PBEsol gives HfCo2Al5 (space group I4/mmm) a density of states within about 0.2 eV of the Fermi level of 0.464 states/eV per atom.
PBEsol gives Pd2AgCu2In (space group P-6m2) a density of states within about 0.2 eV of the Fermi level of 0.353 states/eV per atom.
HISS predicts that GdCoGe3 (space group I4mm) (using the LaCoGe3 cell parameters) has a density of states within about 0.2 eV of the Fermi level of 0.234 states/eV per atom, a spin polarisation near the Fermi level of -7.41 % and a largest spin moment on one atom of 7.117 μB.
PBEsol gives HfZr2CrC4 (space group C2/m) (using the HfTi2CrC4 cell parameters) a density of states within about 0.2 eV of the Fermi level of 0.465 states/eV per atom, a spin polarisation near the Fermi level of 33.02 % and a largest spin moment on one atom of 0.712 μB.
r2SCAN+rVV10 predicts that WCo3Si5 (space group I-4m2) ((001) in-plane biaxial strain of +0.8%) has a density of states within about 0.2 eV of the Fermi level of 0.263 states/eV per atom, an energy relative to the unstrained cell of 1.526 meV/atom and a mean in-plane stress, positive in tension of 2.529 GPa.
WC gives ScSbS (space group P4/nmm) (remark: doubtful: the k-mesh, or the interpolation on it, may be too coarse) a density of states within about 0.2 eV of the Fermi level of 0.076 states/eV per atom.
SCAN gives Sr2HfTiSe6 (space group P4mm) (at 1 GPa) a density of states within about 0.2 eV of the Fermi level of 0.141 states/eV per atom.
HSE06 gives Ta5WCr4 (space group P4/mmm) (pressurized to 3 GPa) a density of states within about 0.2 eV of the Fermi level of 0.766 states/eV per atom.